Within rev-vdW-DF2, substitutional B on one Si site 0.5 Å below the Si-terminated (112) surface of tetragonal MoSi2 (remark: this method missed its lab check on pure metals) is found to have a reaction energy of B-for-Si substitution by BH3 gas, with 3/2 H2(g) and solid Si as by-products of -0.36 eV and an energy of segregation from the corresponding site 4.4 Å deep to this site (negative if favorable) of -1.06 eV.